Calculated properties

FePSe$_{3}$ (R$\bar{3}$, rhombohedral) (1.5 GPa) was studied in r2SCAN+rVV10 (remark: doubtful), where its N(E) within ~0.2 eV of E$_{F}$ equals 0.340 states/eV per atom.

CoNiSi$_{2}$ (Pmn2$_{1}$, orthorhombic) was studied in DFT-PBE, where its N(E) within ~0.2 eV of E$_{F}$ equals 0.335 states/eV per atom.